[r²SCAN+rVV10//rev-vdW-DF2] adsorbed HCl on Al-terminated RuAl(100) (remark: the same calculation in rev-vdW-DF2 missed its lab check): adsorption energy E_ads (negative = bound) = -0.30 eV
[HISS] Ge dangling bond (backed by three Ge) with added H near the interface of GeO2 on Ge(001) (model 2), 2.3 angstroms inside the germanium from interface 1 (remark: one site in one model; a lower structure may be missing; not checked against measurements): reaction energy ΔE for passivation with a reservoir of H2 molecules (Fermi level in the middle of the germanium band gap, negative when exothermic) = -0.75 eV
[a mean-field microkinetic model on optB88-vdW//rev-vdW-DF2 (worse than guessing on published processes)] thermal ALD of CoAl on Al/Co-terminated CoAl(110) from Co(acac)3, then Al(CH3CH(CH2)CH3)3, doses: 10 Pa for 2 s then 100 Pa for 10 s, with 5 s purges, acac: acetylacetonate (remark: this model missed its lab check; the model has no sink for the precursor's carbon, so any that stays limits growth; no growth of CoAl, with solid Al2O3 favoured; that may be false, as this functional puts deposition too far uphill): net Al atom uptake per ALD cycle at 200 °C = 0.00 atoms/nm², net Co atom uptake per ALD cycle at 200 °C = 0.00 atoms/nm², net Al atom uptake per ALD cycle at 300 °C = 0.00 atoms/nm², net Co atom uptake per ALD cycle at 300 °C = 0.00 atoms/nm²
[HSE06 on r²SCAN geometries] amorphous In-Ga oxide (In:Ga = 1:1), O atom (bonded to 3 Ga at 1.88 to 2.08 Å), defect-free, quenched sample 1 (remark: such values missed their lab check; a learned potential made the glass): ¹⁷O C_Q = 6.46 MHz